DFT results

crystal  symmetry  method  vibrational free energy (50 K) [meV/atom]  vibrational free energy (100 K) [meV/atom]  vibrational free energy (200 K) [meV/atom]  vibrational free energy (298 K) [meV/atom]  vibrational free energy (600 K) [meV/atom]  vibrational free energy (1000 K) [meV/atom]
Cu2IrO5  C2/c  DFT-r2SCAN  66  64  56  40  -45  -213